{"formula": "orthorhombic BaZrO3", "sg": "Cmmm, no. 65", "case": "In at the Zr position (InZr), 16.7% In doping, +0.8% biaxial strain in the (110) plane", "xc": "PBE", "remark": "doubtful", "net spin moment of the cell [μB]": 0.467, "largest spin moment on one atom [μB]": 0.033}